Computed values

At the optB88-vdW//rev-vdW-DF2 level, the reaction Al(CH3)2Cl* → Al(CH3)2* + Cl* on Al-terminated RuAl(100) precovered with 2.5 Me-amd per nm² (1.61 nm² cell, Me-amd: N,N'-dimethylacetamidinate) (remark: the same calculation in rev-vdW-DF2 missed its lab check on clean surfaces' barriers; the saddle has no imaginary mode on a rigid slab; the layer rearranges into a higher form than its reference, and a lower one may exist; the clean surface's cell may differ in width) shows a transition-state energy relative to that on the clean surface, both referenced to the gas phase of 0.10 eV.